Calculated properties

r2SCAN+rVV10 predicts that the reaction Sn* + 2 Al(C2H5)3(g) → [2 Al in Sn's place, with 2 C2H5 adsorbed]* + Sn(C2H5)4(g) at a top Sn atom (originally bonded to 5 O) on adsorbate-free rutile-type SnO2(110) (1.29 nm² cell) (remark: not checked against measurements; a state may be metastable; sensitive to the slab's thickness) has a ΔE_rxn of the conversion of -8.39 eV.
rev-vdW-DF2//r2SCAN+rVV10 gives the reaction Ti* + SnCl4(g) → [1 Sn in Ti's place]* + TiCl4(g) at a top Ti atom (originally bonded to 5 O) on adsorbate-free anatase TiO2(101) (1.55 nm² cell) (remark: not checked against measurements) a ΔE_rxn of the conversion of 1.66 eV.